We ran DFT (r2SCAN) on Sr₂CuAg (P2₁/m, No. 11) (remark: metallic, and in good metals electrons carry most of the heat) and found that its bulk over shear modulus is 1.95, its longitudinal sound speed is 3.24 km/s, its transverse sound speed is 1.79 km/s, its mean sound speed is 1.99 km/s, its Debye temperature is 191 K and its minimum lattice thermal conductivity is 0.39 W/(m K).

We ran r²SCAN+rVV10 on Cs₄RhO₄ (I4/m, No. 87) and found that its energy of formation is -1.33 eV per atom.

We ran DFT (r2SCAN) on LaYNiRh (Amm2, No. 38) and found that its absorption of a small sphere in water (400 to 700 nm) is 14 μm²/μm³ and its absorption of a small sphere in water (700 to 1350 nm) is 4.5 μm²/μm³.

When the Mössbauer signal from 119Sn nuclei in Cu₂MgSn₃S₈ (R3̄m, No. 166) is calculated with DFT (r2SCAN), the isomer shift against CaSnO3 or SnO2 (Sn) is 1.28 mm/s, the quadrupole splitting (Sn) is -0.43 mm/s, the field gradient Vzz (Sn) is 5.20 ×10²¹ V/m² and the field gradient's asymmetry (Sn) is 0.06.